Computed values

We ran ωB97M-V/SMD//B3LYP-D4 on TS1 for Sc-O cleavage of ScF₂(H₂O)-OSc(OH)₂(H₂O) (Sc₂O₃ cluster model) by aqueous F⁻ (3 further explicit waters, etchant at 1 mol/L, a path on which the metal first binds the new group; at this point: Sc-F forms) and found that its WBI(Sc–O_leaving) is 0.45, its net atomic charge of the scandium centre from intrinsic atomic orbitals is 1.43 e, its intrinsic atomic orbital (IAO) charge of the departing oxygen is -0.88 e and its Wiberg bond index of the forming Sc–F bond is 0.10.
We ran ωB97M-V/SMD//B3LYP-D4 on the intermediate in the aqueous cleavage of the Sc-O bond of Sc(OH)F(H2O)-OSc(OH)2(H2O) (a cluster model of Sc2O3) by HF (3 further explicit waters, etchant at 1 mol/L, a path on which the metal first binds the new group; at this point: with the bond whole and a new group other than water on the metal) and found that its WBI(Sc–O_leaving) is 0.39, its net atomic charge of the scandium centre from intrinsic atomic orbitals is 1.44 e and its intrinsic atomic orbital (IAO) charge of the departing oxygen is -0.85 e.
We ran ωB97M-V/SMD//B3LYP-D4 on the first transition state for cleavage of the Sc–O bond in the Sc₂O₃ cluster model Sc(OH)F(H₂O)-OSc(OH)₂(H₂O) by HF₂⁻ in aqueous solution (3 further explicit waters, etchant at 1 mol/L, a path on which the metal first binds the new group; at this point: Sc-F forms) and found that its WBI(Sc–O_leaving) is 0.47, its net atomic charge of the scandium centre from intrinsic atomic orbitals is 1.42 e, its intrinsic atomic orbital (IAO) charge of the departing oxygen is -0.85 e and its Wiberg bond index of the forming Sc–F bond is 0.07.
We ran ωB97M-V/SMD//B3LYP-D4 on the intermediate minimum along the reaction coordinate for Sc–O scission by HCl in the water-solvated Sc₂O₃ model cluster Sc(OH)₂(H₂O)-OSc(OH)₂(H₂O) (3 further explicit waters, etchant at 1 mol/L, its parts already together, a path on which the metal first binds the new group; at this point: with the bond whole and a new group other than water on the metal) and found that its WBI(Sc–O_leaving) is 0.47, its net atomic charge of the scandium centre from intrinsic atomic orbitals is 1.26 e, its intrinsic atomic orbital (IAO) charge of the departing oxygen is -0.84 e and its WBI(Sc–Cl, new bond) is 0.49.
We ran ωB97M-V/SMD//B3LYP-D4 on the first transition state in the aqueous cleavage of the Sc-O bond of Sc(OH)2(H2O)-OSc(OH)2(H2O) (a cluster model of Sc2O3) by HF2⁻ (3 further explicit waters, etchant at 1 mol/L, a path on which the metal first binds the new group; at this point: Sc-F forms) and found that its WBI(Sc–O_leaving) is 0.46, its net atomic charge of the scandium centre from intrinsic atomic orbitals is 1.38 e, its intrinsic atomic orbital (IAO) charge of the departing oxygen is -0.85 e and its Wiberg bond index of the forming Sc–F bond is 0.13.
When the second intermediate along the reaction coordinate for Sc–O cleavage by HF₂⁻ in water (Sc₂O₃ modeled as a Sc(OH)₂(H₂O)-OSc(OH)₂(H₂O) cluster) (3 further explicit waters, etchant at 1 mol/L, a path on which the metal first binds the new group; at this point: with the bond whole and a new group other than water on the metal) is calculated with ωB97M-V/SMD//B3LYP-D4, the WBI(Sc–O_leaving) is 0.41, the net atomic charge of the scandium centre from intrinsic atomic orbitals is 1.38 e and the intrinsic atomic orbital (IAO) charge of the departing oxygen is -0.87 e.
We ran ωB97M-V/SMD//B3LYP-D4 on the second transition state for Sc–O bond cleavage by aqueous F⁻ in the Sc₂O₃ cluster model Sc(OH)F(H₂O)-OSc(OH)₂(H₂O) (3 further explicit waters, etchant at 1 mol/L, a path on which the metal first binds the new group; at this point: Sc-O breaks) and found that its WBI(Sc–O_leaving) is 0.07, its net atomic charge of the scandium centre from intrinsic atomic orbitals is 1.42 e and its intrinsic atomic orbital (IAO) charge of the departing oxygen is -0.89 e.